Simulation summary

* Al$_2$O$_3$ in R$\bar{3}$c, #167, (10$\bar{1}$4) cleavage, corundum-type structure, a cut that shares one atomic plane's atoms between the two sides, with O outermost on both sides: r2SCAN (remark: this cut was chosen for its relaxed work, and a flat one may break fewer bonds) number of broken bonds per unit area 24.1 per nm²